First-principles data

rhombohedral F6 Ga1 Sc1 (space group R-3, No. 148)
functional: PBE
shear modulus (Hill average): 26.45 GPa
Young's modulus (Hill average): 54.83 GPa
energy of mixing from GaF3 and ScF3 in the R-3c structure: -5.868 meV/atom
Poisson's ratio (Hill average): 0.036
longitudinal speed of sound in a polycrystal: 4.119 km/s
transverse speed of sound in a polycrystal: 2.857 km/s

BiSb3Se4Te2 (space group Pm)
functional: PET-MAD-S 1.6+D3(BJ) (machine-learned potential)
shear modulus (Hill average): 18.80 GPa
Young's modulus (Hill average): 47.70 GPa